DFT results

β-Ga2O3 (space group C2/m) doped with 3.2×10²¹ cm⁻³ Tl (8.33% substitution on the Ga sublattice), periodic array of neutral dopants, site beside 6 O, at the undoped r2SCAN lattice, site symmetry m, no spin-orbit coupling by TASK on r²SCAN geometries (remark: not checked against measurements) => doping-induced energy shift of the bottom level of the split CB edge manifold -0.495 eV, spectral weight of the lowest CBM-derived level 88 %, doping-induced energy shift of the second level from the bottom of the split CB edge manifold 1.865 eV, spectral weight of the second-lowest level formed by splitting of the conduction band edge Ec 10 %
cubic SiC (3C, F-43m) with 3.12% of the carbon atoms replaced by nitrogen (1.5×10²¹ cm⁻³), periodic array of neutral dopants, at the undoped r2SCAN lattice, no spin-orbit coupling by TASK on r²SCAN geometries (remark: not checked against measurements) => doping-induced energy shift of the bottom level of the split CB edge manifold -0.216 eV, spectral weight of the lowest CBM-derived level 33 %, doping-induced energy shift of the second level from the bottom of the split CB edge manifold -0.035 eV, spectral weight of the second-lowest level formed by splitting of the conduction band edge Ec 67 %
3C-SiC (F-43m) with N on 1.56% of the C sites (7.6×10²⁰ cm⁻³), periodic array of neutral dopants, at the undoped r2SCAN lattice, no spin-orbit coupling by TASK on r²SCAN geometries (remark: not checked against measurements) => doping-induced energy shift of the bottom level of the split CB edge manifold -0.140 eV, spectral weight of the lowest CBM-derived level 33 %, doping-induced energy shift of the second level from the bottom of the split CB edge manifold -0.016 eV, spectral weight of the second-lowest level formed by splitting of the conduction band edge Ec 67 %
4H polytype of SiC (P6₃mc) with tin substituted for 6.25% of its silicon atoms (3.0×10²¹ dopants per cm³), periodic array of neutral dopants, site beside 4 C (hexagonal), at the undoped r2SCAN lattice, site symmetry 3m, no spin-orbit coupling by TASK on r²SCAN geometries (remark: not checked against measurements; another form is close in energy, and other methods may prefer it) => doping-induced energy shift of the bottom level of the split CB edge manifold -0.080 eV, spectral weight of the lowest CBM-derived level 25 %, doping-induced energy shift of the second level from the bottom of the split CB edge manifold 0.071 eV, spectral weight of the second-lowest level formed by splitting of the conduction band edge Ec 53 %, dopant-induced energy shift of the third-lowest level arising from conduction-band-edge splitting 0.308 eV, spectral weight of the third-lowest level into which the conduction band edge splits 10 %